DFT results

At the DFT-r2SCAN level, an In atom (neighbours O at 2.02, 2.03, 2.14, 2.26 and 2.61 Å; nearest metal Ga at 3.16 Å; 4.32 Å from the defect) at an O vacancy (charge +1; the missing O was bonded to 3 Ga; nearest metals Ga at 1.8 Å, Ga at 2.0 Å, Ga at 2.4 Å, Ga at 2.8 Å and Zn at 3.4 Å) in amorphous InGaZnO4 (cooled at 3 K/ps) (remark: a learned potential made the glass; this form is never the stable one in HSE06) shows a s-orbital spin population in the atom's PAW sphere of -0.001 electrons, a p component of the local spin magnetization in the PAW sphere of -0.001 electrons and a local d spin magnetization in the PAW sphere of 0.000 electrons. At the LAK on r²SCAN geometries level, an In atom (neighbours O at 2.10, 2.11, 2.19, 2.19 and 2.21 Å; nearest metal Ga at 2.88 Å; 2.4 Å from the defect) at an O vacancy holding one H (charge 0; as H on metal; the missing O was bonded to 3 In and 1 Ga; nearest metals Ga at 2.2 Å, In at 2.4 Å, In at 2.5 Å, In at 2.6 Å and Zn at 3.1 Å) in amorphous oxide with a metal composition of In:Ga:Zn = 1:2:1 (remark: a learned potential made the glass; it may ionize in a larger cell; this form is never the stable one in HSE06) shows a s-orbital spin population in the atom's PAW sphere of 0.007 electrons, a p component of the local spin magnetization in the PAW sphere of 0.000 electrons and a local d spin magnetization in the PAW sphere of 0.000 electrons. According to LAK on r²SCAN geometries, a Ga atom (neighbours O at 1.91, 1.91, 1.93, 1.94 and 2.21 Å; nearest metal Ga at 2.96 Å; 3.76 Å from the defect) at an O vacancy (charge +1; the missing O was bonded to 3 Ga; nearest metals Ga at 1.6 Å, Ga at 1.9 Å, Ga at 2.3 Å, Ga at 3.0 Å and Ga at 3.7 Å) in am-Ga₂O₃ (remark: a learned potential made the glass; this form is never the stable one in HSE06) has a s-orbital spin population in the atom's PAW sphere of 0.003 electrons, a p component of the local spin magnetization in the PAW sphere of 0.003 electrons and a local d spin magnetization in the PAW sphere of 0.001 electrons. At the DFT-r2SCAN level, an O atom (neighbours Ga at 1.78 Å (which has 3 O), Ga at 1.79 Å (4 O), Zn at 2.25 Å (5 O); 2.64 Å from the defect) at an O vacancy (charge +1; the missing O was bonded to 1 Ga and 3 Zn; nearest metals Ga at 1.8 Å, Zn at 1.9 Å, Zn at 2.1 Å, Zn at 2.6 Å and Zn at 3.3 Å) in amorphous oxide with a metal composition of In:Ga:Zn = 1:3:6 (remark: a learned potential made the glass; this form is never the stable one in HSE06) shows a s-orbital spin population in the atom's PAW sphere of 0.005 electrons and a p component of the local spin magnetization in the PAW sphere of 0.058 electrons. At the DFT-r2SCAN level, an H atom (neighbours Zn at 1.60 Å (which has 3 O), Ga at 1.95 Å (4 O); nearest O at 2.46 and 2.52 Å) at an O vacancy holding one H (charge 0; as H on metal; the missing O was bonded to 2 Ga and 1 Zn; nearest metals Ga at 1.9 Å, Zn at 1.9 Å, Ga at 2.5 Å, Ga at 3.2 Å and In at 3.4 Å) in amorphous In-Ga-Zn oxide (In:Ga:Zn = 1:3:2) (remark: a learned potential made the glass; this form is never the stable one in HSE06) shows a s-orbital spin population in the atom's PAW sphere of 0.003 electrons. At the DFT-r2SCAN level, a Ga atom (neighbours O at 1.81, 1.82, 1.85 and 1.91 Å; nearest metal Zn at 3.08 Å; 3.66 Å from the defect) at an O vacancy (charge +1; the missing O was bonded to 1 Ga and 2 Zn; nearest metals Zn at 1.5 Å, Ga at 2.0 Å, Zn at 2.8 Å, Ga at 3.0 Å and Zn at 3.1 Å) in a-Ga-Zn-O (cation ratio Ga:Zn = 2:1) (remark: a learned potential made the glass; this form is never the stable one in HSE06) shows a s-orbital spin population in the atom's PAW sphere of 0.002 electrons, a p component of the local spin magnetization in the PAW sphere of 0.002 electrons and a local d spin magnetization in the PAW sphere of 0.001 electrons. According to HSE06 on r²SCAN geometries, a Zn atom (neighbours O at 1.88, 1.98, 1.99 and 2.05 Å; nearest metal Zn at 2.83 Å; 4.65 Å from the defect) at an O vacancy (charge +1; the missing O was bonded to 1 Ga and 3 Zn; nearest metals Zn at 1.6 Å, Zn at 1.7 Å, Zn at 2.4 Å, Ga at 3.1 Å and Ga at 3.3 Å) in a-Ga-Zn-O (cation ratio Ga:Zn = 1:1) (remark: a learned potential made the glass; this form is never the stable one in HSE06) has a s-orbital spin population in the atom's PAW sphere of 0.002 electrons, a p component of the local spin magnetization in the PAW sphere of 0.002 electrons and a local d spin magnetization in the PAW sphere of 0.001 electrons. At the DFT-r2SCAN level, an O atom (neighbours Ga at 1.86 Å (which has 4 O), Ga at 1.95 Å (4 O), Ga at 2.02 Å (4 O); 2.91 Å from the defect) at an O vacancy (charge +1; the missing O was bonded to 2 Ga and 1 Zn; nearest metals Ga at 1.8 Å, Ga at 2.1 Å, Zn at 2.4 Å, Ga at 2.8 Å and Ga at 3.2 Å) in a-Ga-Zn-O (cation ratio Ga:Zn = 5:1) (remark: a learned potential made the glass; this form is never the stable one in HSE06) shows a s-orbital spin population in the atom's PAW sphere of 0.015 electrons and a p component of the local spin magnetization in the PAW sphere of 0.038 electrons.